{"compound": "fluorite-type In2Au", "method": "DFT-r2SCAN", "unit-cell parameter a [Å]": 6.579, "experiment": "a = 6.502 Å (fluorite)"}
{"compound": "Hf4SSe7", "space_group": "Pm, no. 6", "system": "point defect v(Se)× (site 3 of 7), 24-atom cell, μi = μi(pure element)", "method": "DFT (LDA)", "remark": "doubtful: it includes the strain energy of another functional's geometry", "ΔEf [eV]": 3.8}
{"compound": "SnTe2(11-20) surface", "space_group": "P-3m1, no. 164", "system": "slab thickness = 10.7 Å", "method": "DFT-HSE06", "DOS within ~0.2 eV of EF [states/eV per atom]": 0.488}
{"compound": "Ca5CoO6", "space_group": "C2/m", "system": "neutral Ca interstitial, 36-atom cell", "method": "SOGGA11", "total spin moment per cell [μ_B]": 7, "maximum local spin moment [μ_B]": 2.462}
{"compound": "SnHf2S5Se", "system": "two-dimensional crystal", "method": "DFT-r2SCAN", "E_vac − E_CBM [eV]": 5.5}
{"compound": "Al2PdFe(110) surface", "space_group": "P4/mmm, no. 123", "system": "slab thickness = 8.3 Å", "method": "BEEF-vdW", "workfunction [eV]": 5.0}
{"compound": "MoTa(110) surface", "space_group": "I4/mmm, no. 139", "system": "slab thickness = 11.2 Å", "method": "DFT-HSE06", "workfunction [eV]": 4.0}
{"compound": "TaCo2Al", "space_group": "Fm-3m", "system": "(110) surface, 8.3 Å film", "method": "DFT-r2SCAN", "total magnetic moment per atom [Bohr magnetons per atom]": 0.4}
{"compound": "AlAg(100) surface", "space_group": "P4/nmm, no. 129", "system": "slab thickness = 4.3 Å", "method": "DFT-r2SCAN", "remark": "doubtful", "DOS within ~0.2 eV of EF [states/eV per atom]": 0.341}
{"compound": "TaNb2Mo2Si10", "space_group": "Fmmm", "method": "MACE-MPA-0 (machine-learned potential)", "cell volume per atom [Å³ per atom]": 14}
{"compound": "marcasite-type Bi2Pt", "method": "r2SCAN+SOC", "remark": "doubtful", "DOS within ~0.2 eV of EF [states/eV per atom]": 0.392}
{"compound": "CoRh3Ru3(11-20) surface", "space_group": "R3m, no. 160", "system": "slab thickness = 4.0 Å", "method": "DFT-PBEsol", "total magnetic moment per atom [Bohr magnetons per atom]": 0.3}
{"compound": "TlHfS2F", "space_group": "P21/m", "system": "(010) surface, 5.5 Å film", "method": "DFT-PBEsol", "surface formation energy [J/m²]": 0.6}
{"compound": "Sn3GaSc2", "system": "slab model of the (001) surface, roughly 8 angstroms thick, using the ordered phase's crystallographic axes", "method": "DFT-HSE06", "workfunction [eV]": 4.3}
{"compound": "ZnRuZr2", "space_group": "P4/mmm, no. 123", "method": "PET-MAD-S 1.6 (machine-learned potential)", "formation enthalpy [eV/atom]": -0.4}
{"compound": "NiCu15", "space_group": "P-6m2", "system": "neutral H interstitial, 48-atom cell", "method": "optB88-vdW", "DOS within ~0.4 eV of EF [states/eV per atom]": 0.329}
{"compound": "AlSrSiH(11-20) surface", "space_group": "P3m1, no. 156", "system": "slab thickness = 8.4 Å", "method": "DFT-PBEsol", "ionization energy [eV]": 4.1}
{"compound": "AlIrFeMn", "space_group": "R3m, no. 160", "system": "point defect Zn(Fe), site fraction 1/8", "method": "DFT-PBEsol", "remark": "doubtful", "ΔE_sub [eV]": 0.4}
{"compound": "BiLaO3(0001) surface", "space_group": "R-3, no. 148", "system": "slab thickness = 9.9 Å", "method": "DFT-r2SCAN", "E_vac − E_CBM [eV]": 0.6}
{"compound": "Ba3BiAsS8", "space_group": "P3m1", "method": "PET-OMat-S (machine-learned potential)", "remark": "doubtful: the cell and its end members may not have kept one structure", "ΔH_mix relative to Ba3As2S8 (P-3m1) and Ba3Bi2S8 (P-3m1) [meV/atom]": 8.800}
{"compound": "W3Mo2S7Se3", "space_group": "Cm", "system": "sheet, 1 layer", "method": "optB88-vdW", "remark": "doubtful", "E_vac − E_CBM [eV]": 3.8}
{"compound": "Hg2Zn2Cd2S3Se3", "space_group": "Cm, no. 8", "method": "DFT-r2SCAN", "effective mass of electrons [mₑ]": 0.09}
{"compound": "ZrTe2", "space_group": "P63mc", "system": "sheet, 1 layer", "method": "r2SCAN+D3(BJ)", "DOS within ~0.2 eV of EF [states/eV per atom]": 0.254}
{"compound": "Y2ScAlN4", "space_group": "I-4", "system": "Ga substituting for Al, 1 in 4", "method": "DFT-HSE06", "computed widest DOS gap near the Fermi level EF [eV]": 3.307, "computed energy of the lowest unoccupied state relative to the highest occupied state [eV]": 3.307}